Rb2IrO2F4 in C2/m, (110) face, 10.3 Å film; r2SCAN; largest local spin magnetic moment μ_spin: 0.358 Bohr magnetons